Calculated properties

| compound | space group | method | result |
|---|---|---|---|
| Sn₂P₂S₆ | P-1 | hybrid DFT (HSE06) | calculated VBM–CBM gap 2.70 eV |
| RbTaS3 | Pna21 | hybrid DFT (HSE06) | calculated VBM–CBM gap 0.94 eV |
| RbCuSe | Pmma | r2SCAN+rVV10 | formation energy -0.78 eV atom⁻¹ |
| KMnNi2P2 | P-3m1 | a learned potential, which relaxed it where DFT didn't | volume from machine-learning force field relaxation without DFT refinement 16.66 Å^3/atom; MLFF formation energy at the MLFF-optimized geometry -0.512 eV atom⁻¹; energy above hull after MLIP-only relaxation 36 meV/atom |